We ran r2SCAN+rVV10 on the (0001) surface of Bi1 S3 Si1 (R-3) and found that its ionisation energy is 6.1 eV.

We ran r²SCAN on the (10-14) surface of smithsonite (zinc carbonate) and found that its ionisation energy is 7.0 eV.

We ran r²SCAN on the (21-1) surface of O14 Re2 Ti5 (P21/c) and found that its ionisation energy is 5.7 eV.

We ran r²SCAN on the (211) surface of pyrochlore Y2Ge2O7 (Fd-3m) and found that its ionisation energy is 6.1 eV.

We ran r2SCAN+rVV10 on the (10-10) surface of As1 Cd1 Lu1 Se1 (P63mc) and found that its ionisation energy is 5.2 eV.

We ran r2SCAN+rVV10 on the (001) surface of UB2O6 (C2/c) and found that its ionisation energy is 8.3 eV.

We ran r2SCAN+rVV10 on the (110) surface of KBaPdTaO6 (F-43m) and found that its ionisation energy is 6.3 eV.

We ran r²SCAN on the (101) surface of InSe (Pnnm) and found that its ionisation energy is 5.6 eV.

When the (10-10) surface of Y2CSe (P63/mmc) is calculated with r²SCAN, the ionisation energy is 4.2 eV.

When the (110) surface of As2 Ba1 Ge1 (I-42d) is calculated with r²SCAN, the ionisation energy is 3.8 eV.

We ran r2SCAN+rVV10 on the (0001) surface of Ge1 Mo1 Nb2 S6 (P63/mcm) and found that its ionisation energy is 4.4 eV.

When the (010) surface of Na3YI2Br4 (P21/c) is calculated with r²SCAN, the ionisation energy is 6.9 eV.

We ran r2SCAN+rVV10 on the (001) surface of actinium iodide (P21/m) and found that its ionisation energy is 6.6 eV.

When the (001) surface of Cr1 Ge1 S3 Se1 Tl1 (P21/m) is calculated with r²SCAN, the ionisation energy is 4.8 eV.

When the (100) surface of Ag2 Hg1 S2 Se2 Si1 (C2) is calculated with r²SCAN, the ionisation energy is 5.1 eV.

We ran r²SCAN on the (11-20) surface of Ga3 Li3 N4 (R3m) and found that its ionisation energy is 4.2 eV.